HSE predicts that C on O's site next to F on O's site in HfZrO4 [Pc] (polar orthorhombic phase, Hf and Zr in alternate (001) planes, charge 0, spin 1/2, on the O site with 1 Hf and 2 Zr at a mean 2.11 Å and the O site with 2 Hf and 2 Zr at a mean 2.19 Å, about C1 symmetry, nucleus: O with 2 Hf at 2.07 to 2.12 Å and 1 Zr at 2.14 Å, 4.3 Å from the atom with the most spin) (remark: this charge is never the stable one) has an oxygen-17 hyperfine interaction tensor eigenvalue closest to zero of -7.88 MHz, a principal component of A(¹⁷O) with the second-largest magnitude of -7.93 MHz, a ¹⁷O HFC principal value Aii (greatest in magnitude) of -17.0 MHz and a core-polarization contribution to the ¹⁷O isotropic hyperfine coupling constant of 2.39 MHz.

RPBE//r2SCAN+rVV10 predicts that the reaction Al-N-H* + Si2Cl6 → Al-N-Si(SiCl3)Cl2* + HCl (next cycle's ligand exchange; following N-H* + AlMe3 → N-AlMe2* + CH4 and then N-AlMe2* + NH3 → N-AlMe(NH2)* + CH4 and then N-AlMe(NH2)* + NH3 → N-Al(NH2)2* + CH4; the grafted Al is bonded to one N and two NH2 of the surface; SiCl3 = trichlorosilyl) on β-Si3N4(0001) surface with 6.0 NH2/nm² and 6.0 NH/nm² (slab area 1.50 nm² per cell) (remark: r2SCAN+rVV10 missed its lab check on barriers; a higher saddle may lie on the way) has a forward barrier from the adsorbed state of 0.78 eV, a transition-state energy relative to the separated reactants of 0.37 eV and a reverse barrier from the adsorbed products of 0.52 eV.

r2SCAN on HSE06 geometries predicts that a defect pair of oxygen in an interstitial position and a substitutional nitrogen atom in Ge-I (q = 0, S = 1/2, approximately C1 symmetry, experimental lattice) has a sum of Ge atomic spin populations of 0.89 electrons, a sum of N atomic spin populations of 0.10 electrons and a sum of O atomic spin populations of 0.01 electrons.

r²SCAN predicts that P-4m2 Si3Ge with 3.8×10²⁰ Pb atoms/cm³ occupying 3.12% of the Ge positions (ordered alloy, periodic dopants in charge state q = 0, undoped lattice parameters from r2SCAN, w/o SOC) (remark: not checked against measurements) has a computed undoped band-gap energy Eg0 of 0.553 eV and a computed energy gap between the highest occupied and lowest unoccupied bands of the doped cell on the k-point mesh of 0.498 eV.

r2SCAN+rVV10//rev-vdW-DF2 predicts that the decomposition step of surface-bound cyclic C(O)CH2CH2CCHCH2CH2CH to cyclic C(O)CCH2CH2CHCCH2CH2 plus adsorbed H on Pt(111) (remark: the same calculation in rev-vdW-DF2 missed its lab check) has a transition-state energy relative to the adsorbed reactant of 0.45 eV.

r²SCAN gives an extra W atom in amorphous LaAlO3 (charge +4, mean over cells) (remark: not checked against measurements; a learned potential made the glass; a lower path may be missing) a migration energy barrier to a distance of 10 Å, referenced to the lowest site of 3.56 eV.

optB86b-vdW predicts that AbbA BaaB AbbA BaaB-stacked 4-layer GaS (atomic planes listed from the bottom, A/B/C for anions and a/b/c for cations) (remark: not checked against measurements) has a VBM energy with the top-side vacuum level set to zero of -5.909 eV and a conduction band minimum relative to the top vacuum level of -4.108 eV.

r²SCAN gives a defect pair of a nitrogen-on-oxygen substitution and a lithium-on-magnesium substitution in periclase (MgO) (energetically preferred configuration in each charge state) (remark: not checked against measurements) an acceptor ionization energy (-/0) of 1.03 eV, a pressure coefficient of the (0/-1) transition level relative to the valence band maximum of 5 meV/GPa and a linear pressure coefficient of E_CBM − ε(0/-1) of 56 meV/GPa.